Crystal & System & Functional & Thermodynamic threshold (T = 0 K) [eV] \\
\hline
H⁺ fragment ion production via e⁻ + CH$_{2}$FCH$_{2}$F → CH$_{2}$FCHF + H⁺ + 2e⁻ in the gas phase & parent molecule: 1,2-difluoroethane & r2SCAN-D4//ωB97X-D3(BJ) & 17.56 \\